Computed values

Q: What does DFT-r2SCAN give for the (11$\bar{2}$0) surface of Co$_{2}$Pd in No. 164 (3.9 Å thick layer)?
A: The work function Φ is 4.47 eV.

Task: estimate the DFT-PBE result for the (010) surface of CoNiGeSi in No. 26 (17.7 Å thick layer).
Answer: work function Φ 4.31 eV

Q: What does DFT-PBE give for the (110) surface of SnIrO$_{4}$ in No. 109 (4.6 Å thick layer)?
A: The work function Φ is 5.93 eV.

Task: estimate the DFT-PBEsol result for the (110) surface of IrNiSi$_{2}$ in No. 25 (6.7 Å thick layer).
Answer: work function Φ 4.91 eV